DFT results

compound, space group, system, theory, result
rhombohedral Au₃AgSn₃ intermetallic, #148, -, HSE, density of states within about 0.4 eV of the Fermi level 0.305 states/eV per atom
triclinic Pt₄Pd₅In₄ intermetallic, #2, "substitutional Al on the In site, substitution level 1/8", GGA-PBEsol, density of states within about 0.4 eV of the Fermi level 0.432 states/eV per atom
hexagonal scandium zinc silicide Sc₃Zn₄Si₂, #189, -, MS2, density of states within about 0.4 eV of the Fermi level 0.337 states/eV per atom
NbW3SSe7, Pm, "neutral W vacancy (site 3 of 3), 24-atom cell", rev-vdW-DF2, density of states within about 0.4 eV of the Fermi level 0.444 states/eV per atom
cubic Cu₃AsS₄, #215, "substitutional Sb on the As site, substitution level 1/4", r²SCAN, density of states within about 0.4 eV of the Fermi level 0.338 states/eV per atom
tetragonal ScCoAl₅ intermetallic, #123, -, LDA, density of states within about 0.4 eV of the Fermi level 0.333 states/eV per atom
monoclinic Sr₈RhAu₂ intermetallic, #12, "substitutional Cu on the Au site, substitution level 1/6", r²SCAN, density of states within about 0.4 eV of the Fermi level 0.669 states/eV per atom
Cu3Au-type InPt₃, -, "substitutional Hg on the In site, substitution level 1/8", r²SCAN, density of states within about 0.4 eV of the Fermi level 0.705 states/eV per atom
cubic calcium platinum phosphide CaPtP, #198, -, r²SCAN, density of states within about 0.4 eV of the Fermi level 0.314 states/eV per atom
GaMo₂C MAX phase, -, "substitutional W on the Mo site, substitution level 1/16", GGA-PBEsol, density of states within about 0.4 eV of the Fermi level 0.577 states/eV per atom
tetragonal TaNbW₂ intermetallic, #99, -, r²SCAN, density of states within about 0.4 eV of the Fermi level 0.684 states/eV per atom; energy of mixing from NbW and TaW in the P4/nmm structure 0.334 meV/atom
rhombohedral Sc₄PdCu₂Ga intermetallic, #166, "neutral antisite Ga on the Sc sublattice (8-fold site), periodic cell with 32 atoms", HSE, density of states within about 0.4 eV of the Fermi level 0.512 states/eV per atom
rhombohedral indium telluride In₃Te₄, #166, "substitutional Ge on the In site (site 1 of 2), substitution level 1/12", r²SCAN+D3(BJ), density of states within about 0.4 eV of the Fermi level 0.217 states/eV per atom
LaTi2Rh2, I4/mmm, "neutral Ti vacancy, 25-atom cell", HISS, density of states within about 0.4 eV of the Fermi level 0.724 states/eV per atom
Pt5AgSi, P4/mmm, "As substituting for Si, 1 in 4", r²SCAN, density of states within about 0.4 eV of the Fermi level 0.674 states/eV per atom
hexagonal hafnium indium antimonide Hf₁₀In₃Sb₃, #189, "neutral interstitial O, periodic cell with 32 atoms", r²SCAN, density of states within about 0.4 eV of the Fermi level 0.540 states/eV per atom
Pd5SnTe2, -, sheet, HSE, density of states within about 0.4 eV of the Fermi level 0.344 states/eV per atom
tetragonal zirconium iridium phosphide ZrIr₅P, #123, -, r²SCAN+SOC, density of states within about 0.4 eV of the Fermi level 0.550 states/eV per atom
famatinite-type Cu₃SbSe₄, -, "substitutional Mg on the Sb site, substitution level 1/4", r²SCAN, density of states within about 0.4 eV of the Fermi level 0.464 states/eV per atom
cubic HfZrZn₄ intermetallic, #216, "substitutional Ga on the Zn site, substitution level 1/16", r²SCAN+SOC, density of states within about 0.4 eV of the Fermi level 0.885 states/eV per atom
monoclinic SrCa₂Ag₉ intermetallic, #12, "neutral Ca self-interstitial, periodic cell with 36 atoms", HSE, density of states within about 0.4 eV of the Fermi level 0.381 states/eV per atom
cubic Sc₃SiC, #221, "neutral antisite C on the Si sublattice, periodic cell with 35 atoms", HISS, density of states within about 0.4 eV of the Fermi level 0.416 states/eV per atom
monoclinic zirconium titanium niobium nitride ZrTi₅NbN₇, #8, "substitutional Se on the N site (site 1 of 7), substitution level 1/21", r²SCAN, density of states within about 0.4 eV of the Fermi level 0.422 states/eV per atom
hexagonal TaTi₆SiC₄, #187, "neutral missing Ta atom, periodic cell with 48 atoms", LDA, density of states within about 0.4 eV of the Fermi level 0.427 states/eV per atom
orthorhombic tantalum telluride TaTe₅, #63, -, rVV10, density of states within about 0.4 eV of the Fermi level 0.538 states/eV per atom; shear modulus (Hill average) 10.68 GPa; Young's modulus (Hill average) 28.41 GPa; Poisson's ratio (Hill average) 0.330
monoclinic cerium yttrium rhodium phosphide CeY₃Rh₄P₄, #5, -, r²SCAN, density of states within about 0.4 eV of the Fermi level 0.850 states/eV per atom; energy of mixing from YRhP and CeRhP in the I41md structure 1.016 meV/atom
trigonal Mo₂Hf₂C₃Si, #156, -, LDA, density of states within about 0.4 eV of the Fermi level 0.435 states/eV per atom
L12 Al₃Zr, -, "substitutional Hf on the Zr site, substitution level 1/8", GGA-PBEsol, density of states within about 0.4 eV of the Fermi level 0.428 states/eV per atom
hexagonal CaAg₄Al₆ intermetallic, #187, "substitutional Cu on the Ag site (9-fold site), substitution level 1/12", r²SCAN, density of states within about 0.4 eV of the Fermi level 0.283 states/eV per atom
monoclinic VTiHfS₄Te₂, #8, -, r²SCAN+D3(BJ), density of states within about 0.4 eV of the Fermi level 0.333 states/eV per atom; spin polarisation near the Fermi level 45.52 %; largest spin moment on one atom 1.711 μB; energy of mixing from Hf2VS4Te2 and Ti2VS4Te2 in the C2/m structure 4.958 meV/atom
Sr3Rh2Cu, R-3c, -, HSE12s, density of states within about 0.4 eV of the Fermi level 0.383 states/eV per atom
α-FeSi₂, -, "substitutional Sc on the Fe site, 12.5% Sc substitution", EV93, density of states within about 0.4 eV of the Fermi level 0.442 states/eV per atom; spin polarisation near the Fermi level 20.40 %; net spin moment of the cell 2.92 μB; largest spin moment on one atom 0.527 μB